CaSnB2O6 in R-3, temperature: 300 by Boltzmann equation in PET-MAD, on a structure that the potential relaxed and DFT didn't => average lattice thermal conductivity at 300 K from the Boltzmann transport equation with a machine-learned potential 10.83 W m⁻¹ K⁻¹, lattice thermal conductivity along the most conductive direction at 300 K from the Boltzmann transport equation with a machine-learned potential 12.33 W m⁻¹ K⁻¹, phonon thermal conductivity κph in the direction where it is lowest, from the Boltzmann equation with an ML potential at 300 K 7.83 W m⁻¹ K⁻¹, lattice thermal conductivity anisotropy ratio κ_max/κ_min at 300 K (BTE, machine-learned potential) 1.58, Tr(κL)/3 of the isotope-pure crystal at 300 K from the phonon Boltzmann equation with an ML interatomic potential 11.12 W m⁻¹ K⁻¹, average phonon linewidth-to-frequency ratio at 300 K from the Boltzmann transport equation with a machine-learned interatomic potential 1.30 %
MgMnO3 in R-3, #148, temperature: 300 by Boltzmann equation in PET-OMat, on a structure that the potential relaxed and DFT didn't (remark: without scattering by spins) => average lattice thermal conductivity at 300 K from the Boltzmann transport equation with a machine-learned potential 17.89 W m⁻¹ K⁻¹, lattice thermal conductivity along the most conductive direction at 300 K from the Boltzmann transport equation with a machine-learned potential 19.65 W m⁻¹ K⁻¹, phonon thermal conductivity κph in the direction where it is lowest, from the Boltzmann equation with an ML potential at 300 K 14.36 W m⁻¹ K⁻¹, lattice thermal conductivity anisotropy ratio κ_max/κ_min at 300 K (BTE, machine-learned potential) 1.37, Tr(κL)/3 of the isotope-pure crystal at 300 K from the phonon Boltzmann equation with an ML interatomic potential 18.12 W m⁻¹ K⁻¹, a-axis lattice thermal conductivity at 300 K (BTE, machine-learned potential) 19.65 W m⁻¹ K⁻¹
MgNiO2 in P4/nmm, #129, temperature: 300 by Boltzmann equation in PET-OMat, on a structure that the potential relaxed and DFT didn't => average lattice thermal conductivity at 300 K from the Boltzmann transport equation with a machine-learned potential 20.27 W m⁻¹ K⁻¹, lattice thermal conductivity along the most conductive direction at 300 K from the Boltzmann transport equation with a machine-learned potential 21.64 W m⁻¹ K⁻¹, phonon thermal conductivity κph in the direction where it is lowest, from the Boltzmann equation with an ML potential at 300 K 19.58 W m⁻¹ K⁻¹, lattice thermal conductivity anisotropy ratio κ_max/κ_min at 300 K (BTE, machine-learned potential) 1.11, Tr(κL)/3 of the isotope-pure crystal at 300 K from the phonon Boltzmann equation with an ML interatomic potential 20.99 W m⁻¹ K⁻¹, average phonon linewidth-to-frequency ratio at 300 K from the Boltzmann transport equation with a machine-learned interatomic potential 1.58 %
BaGa2P4Zn2 in P4/m, #83, temperature: 300 by Boltzmann equation in PET-MAD, on a structure that the potential relaxed and DFT didn't => average lattice thermal conductivity at 300 K from the Boltzmann transport equation with a machine-learned potential 0.98 W m⁻¹ K⁻¹, lattice thermal conductivity along the most conductive direction at 300 K from the Boltzmann transport equation with a machine-learned potential 1.77 W m⁻¹ K⁻¹, phonon thermal conductivity κph in the direction where it is lowest, from the Boltzmann equation with an ML potential at 300 K 0.58 W m⁻¹ K⁻¹, lattice thermal conductivity anisotropy ratio κ_max/κ_min at 300 K (BTE, machine-learned potential) 3.04, Tr(κL)/3 of the isotope-pure crystal at 300 K from the phonon Boltzmann equation with an ML interatomic potential 0.98 W m⁻¹ K⁻¹, average phonon linewidth-to-frequency ratio at 300 K from the Boltzmann transport equation with a machine-learned interatomic potential 5.56 %